1. Hf2ZrSnO8 (Cmmm), at a pressure of 3 GPa: DFT (PBE) maximum distance from Zr to its first-shell neighbors 2.112 angstrom, ΔV/V -1.480 %
2. ZrNb5 (P2/m), ε_[010] = +1.5%, uniaxial: DFT (PBE) maximum distance from Zr to its first-shell neighbors 3.405 angstrom, strain averaged over the two transverse directions -0.647 %